{"compound": "Nb6IrNi", "space_group": "Pm-3", "method": "DFT (r2SCAN)", "density of states within about 0.4 eV of the Fermi level [states/eV per atom]": 0.818}
{"compound": "Fe5Ir", "space_group": "Cmmm", "method": "hybrid DFT (HSE06)", "net magnetic moment [μB per atom]": 2.58}
{"compound": "Sc5SnTe5", "space_group": "C2/m", "system": "(100) surface, 18.4 Å film", "method": "DFT-PBEsol", "work function [eV]": 3.93}
{"compound": "Sb₄Se₃", "space_group": "R-3m", "system": "neutral missing selenium atom (6-fold site), supercell of 28 atoms, under antimony-rich conditions", "method": "r2SCAN+D3(BJ)", "formation energy [eV]": 1.55}
{"compound": "CoCu2", "space_group": "P-6m2", "system": "(11-20) surface, 3.7 Å film", "method": "DFT (r2SCAN)", "remark": "doubtful", "spin polarisation near the Fermi level [%]": -48.27}
{"compound": "La₃W₂N₆", "space_group": "I4/mmm", "system": "(101)-oriented surface, t_film = 3.9 Å", "method": "hybrid DFT (HSE06)", "remark": "doubtful: it includes the strain energy of another functional's geometry", "surface energy [J/m²]": 1.36}
{"compound": "Y₆Si₂AsTe₃", "space_group": "P-1", "method": "HSE12s", "density of states within about 0.4 eV of the Fermi level [states/eV per atom]": 0.197}
{"compound": "ZnCdHg6Te8", "space_group": "Pm", "method": "DFT-PBEsol", "volume [Å³ per atom]": 33.7}
{"compound": "OsBiSe", "space_group": "P21/c", "system": "(100) surface, 12.0 Å film", "method": "DFT-PBEsol", "theoretical band gap [eV]": 0.00}
{"compound": "Zr3CoAl3Sn2", "space_group": "P-62m", "system": "(10-10) surface, 12.1 Å film", "method": "DFT (r2SCAN)", "density of states within about 0.2 eV of the Fermi level [states/eV per atom]": 0.437, "spin polarisation near the Fermi level [%]": 15.34, "largest spin moment on one atom [μB]": 0.702}
{"compound": "Ba₉In₄N", "space_group": "P-1", "system": "neutral missing indium atom, cell size N_atoms = 28", "method": "r2SCAN+SOC", "density of states within about 0.4 eV of the Fermi level [states/eV per atom]": 0.940}
{"compound": "BaFe₂Al₉", "space_group": "P6/mmm", "method": "LAK", "density of states within about 0.4 eV of the Fermi level [states/eV per atom]": 0.569}